Compound	Space group	Theory	Result	measured
Y3Ga5O12	Ia-3d	r2SCAN	bulk modulus 176 GPa	bulk modulus 175 GPa (garnet, single crystal, from measured elastic constants, Brillouin scattering)
CrRu2ZnN	P4/mmm	GAM	net moment 0.49 μB per atom	-
TaPdTe4	Cm	BEEF-vdW	density of states within about 0.2 eV of the Fermi level 0.565 states/eV per atom	-
Cu2CdSiSe3Te	Cm	HSE03	theoretical smallest direct gap 1.211 eV; hole mass (harmonic mean over directions) 0.343 m_e	-